Calculated properties

Compound, Theory, Remark, Result
single Ru adatom on a single pseudomorphic layer of Nb on Mo(110), r²SCAN+rVV10, the added element's arrangement is assumed, distance to the nearest Nb atom (at the easiest hop's saddle) 2.36 Å; height above the clean surface's outermost atom (at the easiest hop's saddle) 1.84 Å; Bader charge (at the easiest hop's saddle) -0.86 e; magnitude of its Hirshfeld spin moment (at the easiest hop's saddle) 0.00 μB
Cu monomer on Nb(110), r²SCAN+rVV10, -, distance to the nearest Nb atom (at the easiest hop's saddle) 2.52 Å; height above the clean surface's outermost atom (at the easiest hop's saddle) 1.97 Å; Bader charge (at the easiest hop's saddle) -0.46 e; magnitude of its Hirshfeld spin moment (at the easiest hop's saddle) 0.00 μB
isolated Mo adatom on 2 ML of pseudomorphic Nb on Ta(110), r²SCAN+rVV10, the added element's arrangement is assumed, distance to the nearest Nb atom (at its lowest site) 2.40 Å; height above the clean surface's outermost atom (at its lowest site) 1.63 Å; Bader charge (at its lowest site) -0.50 e; magnitude of its Hirshfeld spin moment (at its lowest site) 0.00 μB